Sr2NiPt3Al4 in No. 115
functional: r2SCAN meta-GGA
mean Bader effective charge QB of Sr: 1.40 e
mean Bader effective charge QB of Ni: -1.10 e
mean Bader effective charge QB of Pt: -2.86 e
mean Bader effective charge QB of Al: 1.72 e

C13H12Br2N2OZn in No. 2
functional: r2SCAN+rVV10 shifted to the HSE06 gap
refractive index at 589 nm in a direction 49° from the b axis: 1.73
index of refraction at 40° to the a-axis for a wavelength of 589 nm: 1.92
n (λ = 589 nm, E at 31° to c): 2.05

BiScO3 in No. 62
functional: HSE06 hybrid DFT
calculated band gap Eg: 3.89 eV

Cs2Pt(IO3)6 in R-3
functional: r2SCAN meta-GGA
n-type DOS effective mass: 18 m₀
NC (300 K): 1.9e+21 cm^-3
CB1–CB2 separation: 0.00 eV
valence-band hole effective mass: 7.8 m₀
density-of-states mass md* for holes: 13 m₀
effective density of states in the valence band at 300 K: 1.1e+21 cm^-3

Cs3AcPu2Se6 in No. 12
functional: r2SCAN+rVV10
minimum Pu–Se interatomic distance: 2.96 angstrom
minimum Ac–Se interatomic distance: 3.10 angstrom
minimum Cs–Se interatomic distance: 3.55 angstrom

PdAuZn5 in No. 123
functional: r2SCAN meta-GGA
absorption cross section per unit volume of a small sphere in water from 400 to 700 nm: 20 μm²/μm³
absorption cross section per unit volume of a small sphere in water from 700 to 1350 nm: 1.7 μm²/μm³

RbKCoBr4 in No. 11
functional: r2SCAN+U+rVV10
mean atomic spin moment of cobalt including its induced spin density: 3 μ_B

HfS2 in No. 166
functional: r2SCAN+SOC
r2SCAN gap with SOC: 1.31 eV
measured: HfS2 (P-3m1): band gap 1.96 eV

La2RhPt4Ga3 in No. 115
functional: r2SCAN meta-GGA
CIELAB lightness: 79
redness (a*): 0.00
CIELAB b*: 8
chroma C*: 8

C15H13BrCl2N2O3 in No. 2
functional: r2SCAN+rVV10
2p-projected electron count per C site in the occupied bands: 2.7
occupied C 2p band center relative to the valence band maximum: -5.18 eV
1s-projected electron count per H site in the occupied bands: 0.7
occupied H 1s band center relative to the valence band maximum: -5.86 eV
2p-projected electron count per O site in the occupied bands: 4.7
occupied O 2p band center relative to the valence band maximum: -3.80 eV

Sr3LaIr8 in No. 160
functional: r2SCAN meta-GGA
density of states at the Fermi energy including spin-orbit interaction: 0.97 per eV per atom

LaRu2GeC in No. 63
functional: r2SCAN meta-GGA
avg. Im ε_inter for λ from 800 to 2500 nm: 28